At the r²SCAN level, tetragonal MnRhGa2 (P4/mmm, No. 123) shows a Mn 3d orbital occupancy per atom of 5.8, a centre of gravity of the occupied Mn 3d states with respect to the Fermi energy of -2.40 eV, a Rh 4d orbital occupancy per atom of 8.4, a centre of gravity of the occupied Rh 4d states with respect to the Fermi energy of -2.88 eV, a Ga 4s orbital occupancy per atom of 1.1 and a centre of gravity of the occupied Ga 4s states with respect to the Fermi energy of -7.61 eV.